## CuInBr<sub>4</sub> (I-4, no. 82)
PET-OMAD-S+D3(BJ) (machine-learned potential) results
Hill shear modulus: 8.75 GPa
aggregate Young's modulus Y (VRH): 22.56 GPa
elastic constant C<sub>11</sub>: 23.50 GPa
elastic constant C<sub>12</sub>: 14.45 GPa
elastic constant C<sub>13</sub>: 14.99 GPa
elastic constant C<sub>33</sub>: 24.53 GPa

## In2PbI3Cl3 (P1)
DSH results
computed E<sub>gap</sub>: 2.8 eV

## ordered Cd<sub>0.5</sub>Zn<sub>0.5</sub>Te (R3m, no. 160)
Stillinger-Weber (force field) results
min. optical phonon freq. at Γ (imag. as negative): 36.56 cm^-1

## γ-CuTi-type TiAg, uniaxial strain ε = +2.4% along [110]
EAM (force field) results
strain energy E<sub>s</sub>: 1.334 meV atom⁻¹
uniaxial stress (tension positive): 1.044 GPa

## Ru<sub>2</sub>AuGa<sub>4</sub> (I4/mmm, no. 139)
r²SCAN results
V/N: 16 Å3/atom

## V<sub>4</sub>ZnAlN<sub>2</sub> (P-6m2, no. 187)
LDA results
formation energy from the elements: -1.1 eV/atom

## Li2AlF6 (P-3m1)
HSE results
V/N: 19 Å3/atom

## ScNiSi (P-62m, no. 189)
rev-vdW-DF2 results
density of states within about 0.2 eV of the Fermi energy: 0.376 states/eV per atom

## Ca3YLu2Ir6 (Cmmm)
HSE12 results
V/N: 19 Å3/atom

## In<sub>2</sub>HfBr<sub>6</sub> (C2/m, no. 12)
LDA results
remark: doubtful
electron effective mass: 1.32 m0

## Al3Ni2 (Immm)
GGA-PBEsol results
formation energy from the elements: -0.4 eV/atom
experimental value: Al3Ni2 (P-3m1): formation enthalpy -67.5 kcal/mol, or -0.585 eV/atom (298 K)

## ordered Mg<sub>0.8</sub>Zn<sub>0.2</sub>O (I4/m, no. 87)
r2SCAN+D3(BJ) results
min. optical phonon freq. at Γ (imag. as negative): 204.3 cm^-1
average high-frequency dielectric constant: 3.289
n<sub>∞</sub> (orientational average): 1.813
linear birefringence (e-ray index minus o-ray index): 0.016

## Hf<sub>5</sub>ZrO<sub>6</sub> (P-6, no. 174), strained +1.5% in shear between [1-100] and [0001]
SevenNet-0 (machine-learned potential) results
strain energy E<sub>s</sub>: 0.806 meV atom⁻¹
shear stress component: 1.374 GPa

## ZnAl2SiN4 (I-42m)
r²SCAN results
remark: without LO-TO splitting
highest Γ-point phonon frequency: 833 cm^-1

## ordered HgTe<sub>0.75</sub>S<sub>0.25</sub> (P-43m, no. 215)
GGA-PBEsol results
mass density: 7.847 g cm⁻³
average nearest-neighbor distance: 2.680 Å
unit cell dimension a: 6.363 Å
mean nearest-neighbour (NN) distance of tellurium for a coordination number of 4: 2.810 Å
mean nearest-neighbour (NN) distance of sulfur for a coordination number of 4: 2.602 Å

## SiGe (Iba2)
GFN1-xTB (tight binding) results
V/N: 21 Å3/atom

## Zn<sub>3</sub>N<sub>2</sub> (P-3m1, no. 164)
GGA-PBEsol results
density of states within about 0.2 eV of the Fermi energy: 0.035 states/eV per atom

## hexagonal diamond Si
HSE results
computed minimum direct band gap: 1.722 eV
experimental value: Si (Fd-3m): smallest direct gap 3.4 eV (300 K)

## Ca3Al (Pm-3m)
r²SCAN results
V/N: 32 Å3/atom

## MgGa2Se4 (I-4)
PET-MAD-S 1.6 (machine-learned potential) results
elastic constant C<sub>44</sub>: 32.97 GPa
isotropic Poisson ratio (VRH): 0.252
polycrystalline longitudinal sound velocity: 3.869 km s⁻¹
polycrystalline transverse sound velocity: 2.227 km s⁻¹
θ<sub>D</sub>^el: 249.8 K

## Rb<sub>2</sub>CuAuO<sub>4</sub> (Amm2, no. 38)
r2SCAN+D3(BJ) results
formation energy from the elements: -1.0 eV/atom

## TiW3 (Fm-3m)
HSE results
remark: doubtful: it includes the strain energy of another functional's geometry
formation energy from the elements: 0.0 eV/atom

## InGa2Al3As6 (P3m1)
r²SCAN results
remark: without LO-TO splitting
highest Γ-point phonon frequency: 382 cm^-1

## wurtzite MgSe, uniaxial strain ε = +0.75% along [1-100]
PET-OMat-S+D3(BJ) (machine-learned potential) results
V/N: 26 Å3/atom

## SrScIr<sub>4</sub> (F-43m, no. 216)
HISS results
V/N: 17 Å3/atom

## Cs2KRhH6 (Fm-3m)
vdW-DF2 results
min. optical phonon freq. at Γ (imag. as negative): 73.04 cm^-1

## MnRuPdAl (F-43m, no. 216)
mBEEF results
remark: not the ground state
formation energy from the elements: -0.6 eV/atom

## Ta<sub>2</sub>NbRu (P4/mmm, no. 123)
HSEsol+SOC results
computed E<sub>gap</sub>: 0.0 eV

## HfMoS2Te2 (P-3m1)
HSE results
net magnetization: 0.4 μB/atom

## LiInS<sub>2</sub> (I4/mcm, no. 140)
optB88-vdW results
formation energy from the elements: -0.9 eV/atom

## TaWMo<sub>2</sub>As<sub>4</sub> (Amm2, no. 38)
r²SCAN results
density of states within about 0.2 eV of the Fermi energy: 0.377 states/eV per atom

## 2H-PbI<sub>2</sub> (P-3m1, no. 164)
HSE results
computed minimum direct band gap: 2.948 eV
experimental value: band gap 2.32 eV (hexagonal, 298 K)